Computed values

1. TlBaAs(11-20) surface (P3m1), 9.2 Å thick film: MGGAC ionisation energy 3.58 eV
2. Cd5Mg2STe6 (Cm), V_Te^{0} center (site 3 of 6), calculated in a cell of 28 atoms: HSEsol calculated max. energy gap near EF 1.612 eV, calculated highest occupied to lowest unoccupied eigenvalue gap 1.612 eV
3. InAgGeO4(100) surface (I-4), 8.1 Å thick film: PBEsol electron affinity χ 5.89 eV
4. Ta2AlC MAX phase (P63/mmc), Pt substituting for Al, 1 in 8: r²SCAN cell parameter a 3.080 angstrom, c lattice constant 13.95 angstrom, avg. dopant–NN distance (12 neighbors) 2.970 angstrom, ΔV_atom/V_atom 0.277 %
5. La2PTe (R-3m): r²SCAN cell parameter a 4.377 angstrom, c lattice constant 22.34 angstrom
6. Ca5SrS6(010) surface (C2/m), 6.0 Å thick film: rev-vdW-DF2 ionisation energy 4.26 eV
7. GeC7 (Cm): r²SCAN formation energy per atom 0.69 eV atom⁻¹
8. RhInF6 (R-3), Ni_Rh center, substituted fraction x = 1/4: WC (remark: doubtful: it includes the strain energy of another functional's geometry) substitution energy -0.49 eV
9. NpB6 (P4/mmm), V_Np^{0} center, calculated in a cell of 28 atoms: r²SCAN (remark: doubtful: the moment doesn't fit the electron count, so bands are partly filled on this k-mesh) net μ_spin per cell 4.275 μ_B, maximum local spin moment 3.867 μ_B
10. Sn2Te5(100) surface (C2/m), 5.8 Å thick film: HISS electron affinity χ 3.44 eV
11. ZrTl2Se3 (P21/m): HSE06 calculated energy band gap 1.10 eV
12. ordered Ba0.5Ca0.5O (Pnma), Sc_Ba center, substituted fraction x = 1/8: r²SCAN net μ_spin per cell 1 μ_B, maximum local spin moment 0.065 μ_B
13. NbCuK2Se4 (Fddd): HSE06 V/N 30.2 A^3/atom
14. AuPt8 (I4/mmm), Au_Pt^{0} center (next to 1 Au and 11 Pt), calculated in a cell of 27 atoms: r²SCAN mean outward displacement of first-shell atoms from the defect site 0.010 angstrom, largest displacement of a host atom 0.016 angstrom
15. Pt2Sc (Fddd), Ni_Pt center (next to 6 Pt and 6 Sc), substituted fraction x = 1/16: HSE06 substitution energy 1.36 eV
16. AlB2-type HfB2 (P6/mmm), (10-11) surface, 19.2 Å film: v2-sregTM DOS within ~0.2 eV of EF 0.156 states/eV per atom